Calculated properties

Within B3LYP-D4/C-PCM, the second reaction intermediate of Ge-Si bond breaking in the wet etching of SiGe by aqueous OH⁻ (cluster model Ge(OH)$_3$-SiH$_3$) (3 further explicit waters, etchant at 1 mol/L, associative path; at this point: with the bond broken and a new group on the center) is found to have a d(Ge–Si) for the bond to the leaving group of 4.202 Å.
Within B3LYP-D4/C-PCM, the first transition state in the aqueous cleavage of the Ge-Si bond of Ge(SiH3)(OH)2-SiH3 (a cluster model of SiGe) by HF2⁻ (no further explicit waters, etchant at 1 mol/L, associative path; at this point: Ge-F forms) is found to have a d(Ge–Si) for the bond to the leaving group of 2.400 Å, an absolute value of the imaginary frequency of 70 cm^-1, a r(Ge–F, forming) of 2.692 Å and an angle between the incoming and leaving groups at the reaction center of 79 °.
Within B3LYP-D4/C-PCM, the second transition state for Ge–Si bond breaking in SiGe wet etching by aqueous F⁻ (cluster model GeH(SiH$_3$)$_2$-SiH$_3$) (3 further explicit waters, etchant at 1 mol/L, direct path with no adduct; at this point: H transfer) is found to have a d(Ge–Si) for the bond to the leaving group of 4.177 Å and an absolute value of the imaginary frequency of 950 cm^-1.
Within B3LYP-D4/C-PCM, the first transition state in the aqueous cleavage of the Ge-Si bond of Ge(SiH3)2F-SiH3 (a cluster model of SiGe) by HF (3 further explicit waters, etchant at 1 mol/L, associative path; at this point: Ge-F forms and H transfer) is found to have a d(Ge–Si) for the bond to the leaving group of 2.395 Å, an absolute value of the imaginary frequency of 421 cm^-1, a r(Ge–F, forming) of 2.400 Å and an angle between the incoming and leaving groups at the reaction center of 82 °.
Within B3LYP-D4/C-PCM, the transition state in the aqueous cleavage of the Ge-Si bond of GeH2(SiH3)-SiH3 (a cluster model of SiGe) by water (helped by HF) (3 further explicit waters, etchant at 1 mol/L, direct path with no adduct; at this point: Si-F forms, Ge-O forms, Ge-Si breaks and H transfer) is found to have a d(Ge–Si) for the bond to the leaving group of 3.211 Å, an absolute value of the imaginary frequency of 607 cm^-1, a r(Ge–O, forming) of 1.993 Å and an angle between the incoming and leaving groups at the reaction center of 170 °.
Within B3LYP-D4/C-PCM, the transition state in the aqueous oxidation of the Ge-Si bond of Ge(SiH3)(OH)2-SiH3 (a cluster model of SiGe) by Cl2 (3 further explicit waters, etchant at 1 mol/L, one-step oxidation; at this point: Ge-Cl forms, Si-Cl forms, Ge-Si breaks and Cl-Cl breaks) is found to have a d(Ge–Si) for the bond to the leaving group of 2.603 Å, an absolute value of the imaginary frequency of 207 cm^-1, a r(Ge–Cl, forming) of 2.918 Å and an angle between the incoming and leaving groups at the reaction center of 59 °.
Within B3LYP-D4/C-PCM, the fourth transition state in the aqueous oxidation of the Ge-Si bond of Ge(OH)2F-SiH3 (a cluster model of SiGe) by H2O2 (3 further explicit waters, etchant at 1 mol/L, multistep oxidation; at this point: Ge-O forms, O-O breaks and 3 H transfers) is found to have a d(Ge–Si) for the bond to the leaving group of 6.360 Å, an absolute value of the imaginary frequency of 485 cm^-1, a r(Ge–O, forming) of 2.318 Å and an angle between the incoming and leaving groups at the reaction center of 39 °.
Within B3LYP-D4/C-PCM, the second transition state in the aqueous oxidation of the Ge-Si bond of Ge(OSiH3)3-SiH3 (a cluster model of SiGe under its native oxide) by HO2⁻ (3 further explicit waters, etchant at 1 mol/L, multistep oxidation; at this point: Si-O forms and Ge-O breaks) is found to have a d(Ge–Si) for the bond to the leaving group of 2.368 Å and an absolute value of the imaginary frequency of 69 cm^-1.